Computed values

compound & symmetry & case & theory & remark & result \\
\hline
hexagonal N3 Y1 Zn3 & P63/mmc, no. 194 & O incorporated on the N sublattice, site 4f at 1/3 2/3 0.08 & r2SCAN with HSE06 band edges & - & (+1/0) thermodynamic transition level above the valence band edge 1.84 eV; (+1/0) thermodynamic transition level below the conduction band edge 0.01 eV \\
θ-aluminum oxide & C2/m, no. 12 & Ti incorporated on the Al sublattice, site 4i at 0.34 0 0.18 & HSE06 & - & (+1/0) thermodynamic transition level above the valence band edge 3.26 eV; (+1/0) thermodynamic transition level below the conduction band edge 3.32 eV; (0/−1) thermodynamic transition level above the valence band edge 5.78 eV; (0/−1) thermodynamic transition level below the conduction band edge 0.80 eV \\
monoclinic As1 In1 Se3 & C2/m, no. 12 & Se-site vacancy, site 4i at 0.43 0 0.81 & DD-RSH-CAM & further charges may be stable & (+2/+1) thermodynamic transition level above the valence band edge 0.85 eV; (+2/+1) thermodynamic transition level below the conduction band edge 0.35 eV; (+1/0) thermodynamic transition level above the valence band edge 1.06 eV; (+1/0) thermodynamic transition level below the conduction band edge 0.15 eV \\
tetragonal O1 S1 Zn2 & I-42d, no. 122 & N incorporated on the S sublattice & r2SCAN with HSE06 band edges & - & (+2/+1) thermodynamic transition level above the valence band edge 0.55 eV; (+2/+1) thermodynamic transition level below the conduction band edge 2.01 eV; (+1/0) thermodynamic transition level above the valence band edge 0.62 eV; (+1/0) thermodynamic transition level below the conduction band edge 1.94 eV; (0/−1) thermodynamic transition level above the valence band edge 0.96 eV; (0/−1) thermodynamic transition level below the conduction band edge 1.59 eV \\
cubic Cd3 Mg1 Se4 & P-43m, no. 215 & Se-site vacancy & HSE06 & - & (+2/0) thermodynamic transition level above the valence band edge 1.35 eV; (+2/0) thermodynamic transition level below the conduction band edge 0.68 eV \\
orthorhombic lanthanum indate & Pnma, no. 62 & H in an interstitial position & r2SCAN with HSE06 band edges & - & (+1/−1) thermodynamic transition level above the valence band edge 3.82 eV; (+1/−1) thermodynamic transition level below the conduction band edge 0.48 eV \\
orthorhombic BeSeO3·H2O & P212121, no. 19 & S incorporated on the O sublattice, site 4a at 0.21 0.83 0.88 & DD-RSH-CAM & - & (−1/−2) thermodynamic transition level above the valence band edge 7.41 eV; (−1/−2) thermodynamic transition level below the conduction band edge 1.49 eV \\
triclinic P2 Pt1 Si3 & P1, no. 1 & S incorporated on the P sublattice, site 1a at 0.64 0.98 0.76 & r2SCAN with HSE06 band edges & - & (+1/0) thermodynamic transition level above the valence band edge 1.01 eV; (+1/0) thermodynamic transition level below the conduction band edge 0.01 eV \\
monoclinic Ba2 Ga1 Ge1 N1 & P21/m, no. 11 & Ge-site vacancy & r2SCAN+rVV10 with HSE06 band edges & further charges may be stable & (+2/+1) thermodynamic transition level above the valence band edge 0.34 eV; (+2/+1) thermodynamic transition level below the conduction band edge 0.04 eV; (+1/0) thermodynamic transition level above the valence band edge 0.37 eV; (+1/0) thermodynamic transition level below the conduction band edge 0.01 eV \\
orthorhombic perovskite yttrium scandate & - & N incorporated on the O sublattice, site 8d at 0.19 0.57 0.69 & HSE06 & further charges may be stable & (+3/+2) thermodynamic transition level above the valence band edge 1.19 eV; (+3/+2) thermodynamic transition level below the conduction band edge 5.14 eV; (+2/+1) thermodynamic transition level above the valence band edge 1.66 eV; (+2/+1) thermodynamic transition level below the conduction band edge 4.67 eV; (+1/0) thermodynamic transition level above the valence band edge 2.00 eV; (+1/0) thermodynamic transition level below the conduction band edge 4.33 eV \\
tetragonal Cu2 Hg1 Sn1 Te4 & I-42m, no. 121 & Sn on the Cu site & r2SCAN+rVV10 with HSE06 band edges & further charges may be stable & (+2/+1) thermodynamic transition level above the valence band edge 0.00 eV; (+2/+1) thermodynamic transition level below the conduction band edge 0.38 eV; (+1/0) thermodynamic transition level above the valence band edge 0.38 eV; (+1/0) thermodynamic transition level below the conduction band edge 0.01 eV \\
3C-silicon carbide & - & complex of a C-site vacancy and a Si-site vacancy & r²SCAN & - & (+1/0) thermodynamic transition level above the valence band edge 0.73 eV; (0/−1) thermodynamic transition level above the valence band edge 1.71 eV \\
tetragonal strontium stannate & I4/mcm, no. 140 & Sr self-interstitial & HSE06 & further charges may be stable & (+2/+1) thermodynamic transition level above the valence band edge 3.43 eV; (+2/+1) thermodynamic transition level below the conduction band edge 0.05 eV; (+1/0) thermodynamic transition level above the valence band edge 3.47 eV; (+1/0) thermodynamic transition level below the conduction band edge 0.01 eV \\
cubic Al4 As1 Sb3 & P-43m, no. 215 & Si incorporated on the Al sublattice & HSE06 & - & (+1/0) thermodynamic transition level above the valence band edge 1.42 eV; (+1/0) thermodynamic transition level below the conduction band edge 0.02 eV \\
tetragonal Be1 Se4 Zn3 & I-42m, no. 121 & Se on the Zn site, site 4d at 0 0.5 0.25 & r2SCAN with HSE06 band edges & further charges may be stable & (+2/+1) thermodynamic transition level above the valence band edge 0.23 eV; (+2/+1) thermodynamic transition level below the conduction band edge 2.75 eV; (+1/0) thermodynamic transition level above the valence band edge 0.71 eV; (+1/0) thermodynamic transition level below the conduction band edge 2.27 eV; (0/−1) thermodynamic transition level above the valence band edge 1.96 eV; (0/−1) thermodynamic transition level below the conduction band edge 1.02 eV \\
zinc-blende boron phosphide & - & Si incorporated on the B sublattice & r2SCAN with HSE06 band edges & further charges may be stable & (+1/0) thermodynamic transition level above the valence band edge 1.91 eV; (+1/0) thermodynamic transition level below the conduction band edge 0.05 eV \\